Simulation summary

We ran r2SCAN meta-GGA on a substitutional H impurity at the O site (H_O) (next to 3 V) in Ca1 O5 V2 (space group P21/m, No. 11) (1 in 20) and found that its calculated gap between filled and empty levels is 0.189 eV.
We ran GW (G0W0 from r2SCAN) on a neutral Cl vacancy (V_Cl) in Ag1 Cl3 Mg1 (space group R-3, No. 148) (40-atom cell) and found that its calculated gap between filled and empty levels is 1.977 eV.
We ran HSE06 hybrid DFT on Ir1 Mg1 Sc1 Zr1 (space group F-43m, No. 216) and found that its calculated gap between filled and empty levels is 0.194 eV and its calculated widest gap near the Fermi level is 0.236 eV.
We ran SOGGA on a substitutional Ga impurity at the In site (Ga_In) (site 1 of 2) in Al4 As1 In2 N5 (space group P3m1, No. 156) (1 in 6) and found that its calculated gap between filled and empty levels is 0.000 eV.
When a neutral P-on-Ge antisite (P_Ge) in Ca2 Ge1 P2 (space group Cmc21, No. 36) (30-atom cell) is calculated with DFT-LDA, the calculated gap between filled and empty levels is 0.000 eV.
When a substitutional In impurity at the Si site (In_Si) in Hf1 Pd1 Si1 (space group Pnma, No. 62) (1 in 8) is calculated with GAM, the calculated gap between filled and empty levels is 0.000 eV.
When a substitutional Cd impurity at the In site (Cd_In) (site 8 of 8) in As5 In8 Sb3 (space group Pm, No. 6) (1 in 16) is calculated with r2SCAN+rVV10, the calculated gap between filled and empty levels is 0.000 eV.
When a neutral Sn vacancy (V_Sn) in Ru1 Sn1 (space group Pm-3m, No. 221) (32-atom cell) is calculated with revTPSS, the calculated gap between filled and empty levels is 0.000 eV.
When N substituting for Se (site 1 of 4) in W2CrSe4Te2 (space group P3m1) (1 in 16) is calculated with r2SCAN+rVV10 (remark: doubtful: the moment doesn't fit the electron count, so bands are partly filled on this k-mesh), the calculated gap between filled and empty levels is 0.000 eV.
When a neutral P-on-Sb antisite (site 2 of 2) in In4P2AsSb (space group Cm) (32-atom cell) is calculated with DFT (PBEsol), the calculated gap between filled and empty levels is 0.000 eV.
When a substitutional Se impurity at the Br site (Se_Br) (site 4 of 5) in Br10 Ni1 Y6 (space group P-1, No. 2) (1 in 20) is calculated with r2SCAN meta-GGA, the calculated gap between filled and empty levels is 0.246 eV.
When In8 Mg1 Se7 (space group Cm, No. 8) (middle pair) is calculated with r2SCAN+rVV10, the calculated gap between filled and empty levels is 0.000 eV.
When a neutral Zn vacancy (V_Zn) (site 2 of 3) in Al2 O6 Zn3 (space group R3m, No. 160) (44-atom cell) is calculated with DD-RSH-CAM, the calculated gap between filled and empty levels is 2.414 eV, the net spin moment of the cell is 2 μB and the largest spin moment on one atom is 0.665 μB.
When a substitutional Sb impurity at the P site (Sb_P) (site 2 of 3) in Ga4 N1 P3 (space group R3m, No. 160) (1 in 12) is calculated with LC-ωPBE, the calculated gap between filled and empty levels is 0.000 eV.
When Hg2 S1 Te2 Zn1 (space group Cm, No. 8) is calculated with DFT-LDA, the calculated gap between filled and empty levels is 0.036 eV.
When a substitutional Ti impurity at the Sc site (Ti_Sc) in B2 ScCo (1 in 16) is calculated with r2SCAN+rVV10 (remark: doubtful: the moment doesn't fit the electron count, so bands are partly filled on this k-mesh), the calculated gap between filled and empty levels is 0.000 eV.
When a substitutional Cd impurity at the In site (Cd_In) in Al3 In1 N4 (space group Cmmm, No. 65) (1 in 4) is calculated with HSE06 hybrid DFT, the calculated gap between filled and empty levels is 0.000 eV.
We ran HISS on a neutral Ba vacancy (V_Ba) in Ba1 Mn1 O6 Pt1 (space group P312, No. 149) (54-atom cell) (remark: doubtful: the run may have ended in a false, metastable or unconverged electronic or spin state) and found that its calculated gap between filled and empty levels is 0.000 eV.
We ran DD-r2SCANH on neutral interstitial H (H_i) in As1 O6 Sb1 Sr1 (space group P312, No. 149) (27-atom cell) and found that its calculated gap between filled and empty levels is 3.069 eV, its net spin moment of the cell is 1 μB and its largest spin moment on one atom is 0.199 μB.
We ran HSE06 hybrid DFT on neutral interstitial Xe (Xe_i) in Ca1 F6 In1 V1 (space group P312, No. 149) (27-atom cell) and found that its calculated gap between filled and empty levels is 2.849 eV, its net spin moment of the cell is 6 μB and its largest spin moment on one atom is 1.876 μB.
We ran HISS on a substitutional Sr impurity at the Ti site (Sr_Ti) in rutile titanium(IV) oxide (space group P42/mnm, No. 136) (1 in 16) and found that its calculated gap between filled and empty levels is 0.669 eV and its largest spin moment on one atom is 0.809 μB.
When a substitutional vanadium impurity at the Si site in Cd1 Li2 S4 Si1 (space group I-4, No. 82) (1 in 4) is calculated with HISS, the calculated gap between filled and empty levels is 2.717 eV, the net spin moment of the cell is 1 μB and the largest spin moment on one atom is 1.004 μB.
We ran HISS on a substitutional Fe impurity at the Mo site (Fe_Mo) (site 2 of 3) in Mo3 S2 Se6 W1 (space group Pmm2, No. 25) (1 in 6) (remark: doubtful: the k-points may have missed a band edge, or a crossing of bands) and found that its calculated gap between filled and empty levels is 0.105 eV.
When Sb substituting for Zn in Zn2Ti3O8 (space group C2/m) (1 in 4) is calculated with r2SCAN+D3(BJ)-ATM, the calculated gap between filled and empty levels is 0.162 eV.